DFT results

the addition reaction MoOCl4 + HCl → Mo(OH)Cl5 in the gas phase was studied in r²SCAN-D4//ωB97X-D3(BJ) (remark: not checked against measurements), where its enthalpy of activation at 298 K (singlet pathway, from separated reactants) equals 82.1 kJ/mol.